- Hf₃In₃Mn₂ (P6̄2m): r2SCAN meta-GGA plasma frequency 3.35 eV, rms Fermi velocity 3.95 ×10⁵ m/s, resistivity times mean free path 19.5 ×10⁻¹⁶ Ω m², lowest plasma frequency 2.26 eV, highest plasma frequency 4.85 eV, resistivity times mean free path along best axis 10.2 ×10⁻¹⁶ Ω m²
- CaPdAg (Imma): r2SCAN meta-GGA mean Bader basin volume (Ca) 14.5 Å³, mean Bader basin volume (Pd) 23.8 Å³, mean Bader basin volume (Ag) 22.1 Å³
- LiH₂AsO₄ (lithium dihydrogen arsenate) (Pna2₁): r2SCAN shifted to the HSE06 gap onset of direct absorption at 1 per μm 6.55 eV, computed onset above band gap 0.25 eV, onset of direct absorption at 10 per μm 7.29 eV, direct absorption at 589 nm 0.00 per μm, efficiency of an ideal solar cell 0.5 μm thick by direct absorption 0.0 %
- Cu₆Ga₆Zr (Immm): r2SCAN meta-GGA mean Bader charge (Zr) 1.45 e, mean Bader charge (Cu) -0.24 e, mean Bader charge (Ga) -0.01 e
- C₂La₄N₅ (C2/m): r2SCAN meta-GGA shear modulus 71.6 GPa, Young's modulus 184 GPa, Poisson ratio 0.29, density 6.75 g/cm³, hydrostatic bulk modulus 143 GPa, universal anisotropy index 0.23
- Ag₂Bi₅Sr₅ (C2/m): r2SCAN+rVV10 field gradient Vzz (Ag) 13.2 ×10²¹ V/m², field gradient's asymmetry (Ag) 0.17
- CdLi₂O₄Pb (I4̄2m): r2SCAN meta-GGA electron effective mass 0.26 electron masses
- Sr₃Zn (P4/mmm): r2SCAN meta-GGA elastic constant (C11) 39.4 GPa, elastic constant (C12) 2.9 GPa, elastic constant (C13) 9.8 GPa, elastic constant (C33) 31.6 GPa, elastic constant (C44) 10.8 GPa, elastic constant (C66) 8.7 GPa